DFT results

Calculations on the band of the bend of OH bonded to Si (one mode per cell) at the reacting site after the step O-H* + O-SiMe2(NMe2)* → (O)2SiMe2* + HNMe2 (earlier: SiMe2(NMe2)2 binds at O-H and loses NMe2 as HNMe2) on amorphous SiO2 with 4.1 OH per nm² (1.5 nm² cell) with r²SCAN+rVV10 (remark: not checked against measurements; one small patch, and a learned potential made the glass; the product may have lower forms) yield an infrared intensity (per cell, field normal to the surface) of 48 km/mol.